Calculated properties

Compound, Symmetry, Theory, Remark, Heat of formation [eV/atom]
Ga2PSb, P3m1, GGA-PBEsol, doubtful: it includes the strain energy of another functional's geometry, -0.17